Computed values

Task: estimate the r2SCAN result for Re replacing Al (Re_Al) in cubic ordered In0.25Al0.75P (space group #215) (alloy with ordered site occupancies) (remark: the spin is unsure).
Answer: μ_Re in the PAW sphere at defect charge state q = -1 0.48 Bohr magnetons